Simulation summary

Compound, Space group, System, Method, Remark, Result
BaVO2H, P4/mmm, -, LAK, -, net spin moment 0.00 μB/atom
In2Au4Ca, I4/mmm, -, r²SCAN, -, a-axis lattice constant 7.102 Å; length of lattice vector c 5.765 Å; density 12.08 g/cc; average nearest-neighbor distance ⟨dNN⟩ 2.862 Å; minimum distance from Au to its nearest neighbors 2.809 Å; largest Au–ligand distance in the first coordination shell 3.067 Å
CuAg2NTe4, I-42m, -, r²SCAN, -, volume 25.9 Å³/atom
NaBaCdSb, F-43m, -, HSE06, -, volume 33.1 Å³/atom
tetragonal strontium stannate, I4/mcm, -, revTPSS, doubtful: it includes the strain energy of another functional's geometry, formation enthalpy -2.36 eV per atom
Ga4InP2N2Sb, Cm, at 2.5 GPa, r²SCAN, -, largest Sb–ligand distance in the first coordination shell 2.588 Å; change in cell volume -2.490 %
Zn2Ba4PNAs2, Pm, -0.5% biaxial strain in the (001) plane, HSE06, -, calculated band gap Eg 1.16 eV
fcc gold, -, -2.4% uniaxial strain along [110], MS1, -, N(E) within ~0.2 eV of EF 0.279 states/eV per atom; average Fermi velocity 13.66 10⁵ m/s
Mg2AsN3, Cmc2_1, +1.12% shear strain between [100] and [001], PET-OMat-S (machine-learned potential), -, E_strain 0.389 meV/atom; shearing stress (τ) 0.878 GPa
Mo2W2SSe7, P3m1, -, GFN1-xTB (tight binding), doubtful: it relaxed to a cell whose proportions differ from the given one's by over 8%, volume 19.0 Å³/atom
ScCuBe2Te4, I-42m, on the lattice of Be2CuGaTe4, r²SCAN, -, hole effective mass (harmonic mean over directions) 0.776 mₑ; G_VRH 15.15 GPa; Young's modulus (Voigt–Reuss–Hill average) 42.42 GPa; single-crystal elastic constant C11 87.12 GPa; single-crystal elastic constant C12 54.70 GPa
BiScPb2O6, Fm-3m, -, TPSS, -, volume 14.4 Å³/atom
Ge3Si2C, P3m1, -, MS1, -, N(E) within ~0.2 eV of EF 0.076 states/eV per atom
Al3CuNb2, R-3m, -, PBEsol, -, minimum optical phonon frequency ω_min at the Γ point (imaginary modes negative) 130.4 1/cm
NiCo2Ti3, C2/c, -1.5% uniaxial strain along [001], r²SCAN, -, N(E) within ~0.4 eV of EF 0.604 states/eV per atom; E_strain 2.289 meV/atom; uniaxial stress σ (positive in tension) -3.343 GPa
La3NOS2, C2/m, -, MACE-MPA-0+D3(BJ) (machine-learned potential), -, bulk modulus K 68 GPa